1. Na2CdO2(110) surface (I4/mmm): band alignment in G0W0 (on r²SCAN's bands) ionisation energy by G0W0 5.93 eV, electron affinity by G0W0 at the most stable face 2.61 eV
2. Li5SiN3 (C2/m): DFT-r2SCAN density 2.24 g/cm³, energy above competing phases -77 meV/atom, cohesive energy 3.89 eV/atom [lab value: Li5SiN3 (cubic, Ia-3): density 2.21 g/cm³ (X-ray)]